Calculated properties

Task: estimate the rev-vdW-DF2 result for AuC4P3 (Ima2, orthorhombic).
Answer: average volume per atom 18.9 Å³ per atom

Q: What does DFT-LDA give for RuAgRb2F6 (Fm-3m, cubic)?
A: The electronic DOS in a window of about ±0.2 eV centered on the Fermi energy is 0.831 states/eV per atom, the spin polarization near the Fermi level is -99.69 % and the maximum spin magnetic moment on a single atom is 0.836 μ_B.

Q: What does LAK give for Nb2Zr2CN3 (R-3m)?
A: The average volume per atom is 11.9 Å³ per atom.

Task: estimate the DFT (PBEsol) result for Mg2Zn3S2Te3 (R3m) (-2% uniaxial strain along [1-100]).
Answer: hole effective mass (harmonic mean over directions) 0.272 mₑ, E(ε) − E(0) 1.935 meV/atom and axial stress under uniaxial loading (tensile positive) -1.146 GPa

Q: What does DFT (r2SCAN) give for Al4CoZnO8 (F-43m, cubic)?
A: The electron effective mass m* is 3.00 mₑ.

Q: What does hybrid DFT (HSE06) give for Ag5F4I (I4/m, tetragonal) ((001) biaxial strain, ε = +0.75%)?
A: The computed energy band gap is 1.69 eV.

Q: What does vdW-DF give for CoPd5 (P-6m2) (-0.8% biaxial strain in the (0001) plane)?
A: The net spin moment is 0.51 μB per atom.

Q: What does DFT (PBEsol) give for AlScMgTe4 (I-4, tetragonal) (under uniaxial strain of +1% in the [110] direction, other dimensions fixed)?
A: The electron effective mass m* is 0.51 mₑ.